| Formula | System | Method | Remark | Defect effective U parameter centered on charge state +1 [eV] | Defect effective U parameter centered on charge state 0 [eV] | Defect effective U parameter centered on charge state -1 [eV] |
|---|---|---|---|---|---|---|
| a P vacancy near the interface of HfO2 on In-terminated InP(001) | 2.0 Å into the InP from interface 2, the lower cation-terminated (001) face of InP against HfO2, at a site bonded to 4 In | HISS | one site in one model; includes a wider rearrangement of the stack; the same calculation in HSE06 missed its lab check | 0.84 | 0.10 | 0.73 |